Calculated properties

Formula & Symmetry & System & Functional & Surface energy [J/m^2] \\
\hline
Y₂MnS₄ & Cmc2₁, #36 & (010) face, terminated by S over S and Y & r2SCAN & 1.04 \\
Cd3(BO3)2 & Pnnm & (010) surface, ending in O over B, 2 O and 3 Cd & r2SCAN & 1.23 \\
Co₅Si & Pmmn, #59 & (102) face, terminated by Co₅Si over Co₅Si & r2SCAN & 2.00 \\
LiRhIn₂ & Fm3̄m, #225 & (111) face, terminated by half a plane of Li over In & r2SCAN & 0.91 \\
SrSn₄Te₅ & Immm, #71 & (103) face, terminated by half a plane of SrTe over SnTe & r2SCAN+rVV10 & 0.39 \\
K2NiF4-type Sr₂VO₄ & - & (001) face, terminated by O over Sr & r2SCAN & 0.73 \\
Ag₂Nb₄O₁₁ & R3̄c, #167 & (011̄2) face, terminated by 0.5 O (out of AgO) over half a plane of NbO, AgO₀.₅ (out of AgO) and O & r2SCAN & 0.85 \\
NiAs-type niobium monosulfide & - & (101̄1) face, terminated by half a plane of Nb over S & r2SCAN & 0.97 \\
YCuAs₂ & P4/nmm, #129 & (102) face, terminated by CuAs over Y & r2SCAN & 0.90 \\
Ta4MoFe & P4/mmm & (100) surface, ending in half a plane of Ta2Mo over Ta2Fe & r2SCAN & 3.31 \\
tetragonal BaNi₂P₄ & - & (211) face, terminated by NiP over BaP₂ & r2SCAN & 0.65 \\
CuTe2I & P21/c & (10-2) surface, ending in CuI over Te & r2SCAN+rVV10 & 0.31 \\
CaMg₂Au & Cmcm, #63 & (010) face, terminated by Ca over 2 Mg & r2SCAN & 0.67 \\
Fe3Al13 & R3c & (11-20) surface, ending in half a plane of Al over 2 Al & r2SCAN & 1.54 \\
Ba₄AgAuO₆ & Cmcm, #63 & (100) face, terminated by O over O and 2 Ba & r2SCAN & 0.58 \\
Cu₅Zn₂Ga₂ & C2/m, #12 & (010) face, terminated by Cu₅Zn₂Ga₂ over Cu₅Zn₂Ga₂ & r2SCAN & 1.22 \\